First-principles data

Hf4ON [Cmmm], constrained to the Hf4CN lattice | PBEsol | density of states within about 0.2 eV of the Fermi level 0.401 states/eV per atom | Drude plasma energy (mean over directions) 3.680 eV | resistivity times mean free path, ρλ (mean over directions) 17.28 10⁻¹⁶ Ω m²
WZr2TiN2 (tungsten zirconium titanium nitride) [Amm2] | r²SCAN | density of states within about 0.2 eV of the Fermi level 0.538 states/eV per atom | Drude plasma energy (mean over directions) 3.394 eV | resistivity times mean free path, ρλ (mean over directions) 14.94 10⁻¹⁶ Ω m²
Cd-Rh-Al compound CdRh2Al [Fm-3m], constrained to the CdRh2In lattice | r²SCAN | density of states within about 0.2 eV of the Fermi level 0.363 states/eV per atom | mean Fermi velocity 6.326 10⁵ m/s
Ta2Hf2MoP5 (tantalum hafnium molybdenum phosphide) [P-6m2], constrained to the Ta2Nb2MoP5 lattice | AM05 | density of states within about 0.2 eV of the Fermi level 0.558 states/eV per atom
Mg-Sc-In compound MgSc2In [Cmcm] | PBEsol | density of states within about 0.2 eV of the Fermi level 0.793 states/eV per atom | shear modulus (Hill average) 35.86 GPa | Young's modulus (Hill average) 90.77 GPa | Poisson's ratio (Hill average) 0.266 | longitudinal speed of sound in a polycrystal 5.072 km/s | transverse speed of sound in a polycrystal 2.864 km/s
Ni-Au-Cu compound NiAuCu2 [R3m] | HSE06 | density of states within about 0.2 eV of the Fermi level 0.274 states/eV per atom | spin polarisation near the Fermi level -15.46 % | largest spin moment on one atom 1.165 μB
ScCo3B (scandium cobalt boride) [Pm-3m] | HSE06 | density of states within about 0.2 eV of the Fermi level 0.522 states/eV per atom | spin polarisation near the Fermi level -59.57 % | largest spin moment on one atom 1.987 μB
K2NbRuO6 (potassium niobium ruthenium oxide) [P4/mmm] | revTPSS | density of states within about 0.2 eV of the Fermi level 0.381 states/eV per atom | spin polarisation near the Fermi level 12.05 % | largest spin moment on one atom 0.653 μB
cubic perovskite BaMoO3, under uniaxial strain of -1% in the [111] direction | HSE12s+SOC | density of states within about 0.2 eV of the Fermi level 0.324 states/eV per atom | energy relative to the unstrained cell 0.756 meV/atom | uniaxial stress, positive in tension -2.115 GPa
Mg-Sc-Cu compound MgScCu2 [Fm-3m], (111) biaxial strain, ε = -1% | PBEsol | density of states within about 0.2 eV of the Fermi level 0.673 states/eV per atom | mean Fermi velocity 4.939 10⁵ m/s | energy relative to the unstrained cell 1.874 meV/atom | mean in-plane stress, positive in tension -1.925 GPa
PdAlO2 [R-3m] | HSE06 | density of states within about 0.2 eV of the Fermi level 0.074 states/eV per atom | shear modulus (Hill average) 108.4 GPa | Young's modulus (Hill average) 277.2 GPa | elastic constant C11 355.0 GPa | elastic constant C12 107.6 GPa | elastic constant C13 82.51 GPa
HfZrTa2Si2 [Cm] | vdW-DF-cx | density of states within about 0.2 eV of the Fermi level 0.542 states/eV per atom
Ag2Au3Zn [P4/mmm], on the lattice of Ag2Pd3Zn | LDA | density of states within about 0.2 eV of the Fermi level 0.263 states/eV per atom
Ir-Ag-Cu-Al compound IrAgCuAl [F-43m] | r²SCAN | density of states within about 0.2 eV of the Fermi level 0.337 states/eV per atom | mean Fermi velocity 7.840 10⁵ m/s
WRh3 [P63/mmc] | r2SCAN+SOC | density of states within about 0.2 eV of the Fermi level 0.738 states/eV per atom
CaAgGaAl2 [I4mm] | PBEsol | density of states within about 0.2 eV of the Fermi level 0.347 states/eV per atom | Drude plasma energy (mean over directions) 5.304 eV | Drude plasma energy (in the basal plane) 5.387 eV | Drude plasma energy (along c) 5.135 eV | resistivity times mean free path, ρλ (mean over directions) 14.15 10⁻¹⁶ Ω m² | resistivity times mean free path, ρλ (in the basal plane) 14.26 10⁻¹⁶ Ω m²